crystal, case, functional, WBI(Ru–N_ring), bond order between ruthenium and coordinated OH⁻ from Wiberg analysis, minimum Ru–water Wiberg bond order, max Wiberg BO for Ru–aqua bonds
[Ru(C3H4N2)(OH)(H2O)4]2+ in water, "octahedral, doublet, ligand bound by 1 ring N, protonated at ring N; ligand, in any protonation state: imidazole", ωB97M-V/SMD//B3LYP-D4 with no outer waters, 0.48, 0.80, 0.25, 0.36
[Ru(C3H4N2)(OH)(H2O)4]+ in water, "octahedral, singlet, ligand bound by 1 ring N, protonated at ring N; ligand, in any protonation state: imidazole", ωB97M-V/SMD//B3LYP-D4 with no outer waters, 0.47, 0.46, 0.22, 0.28